r2SCAN run on Mg12Ag6Al [R-3, #148] finished: mean Bader charge (Mg) = 1.38 e, mean Bader charge (Ag) = -2.17 e, mean Bader charge (Al) = -3.53 e
r²SCAN+rVV10 run on K5NaCl6 [C2/m, #12] finished: mean Bader charge (K) = 0.84 e, mean Bader charge (Na) = 0.89 e, mean Bader charge (Cl) = -0.85 e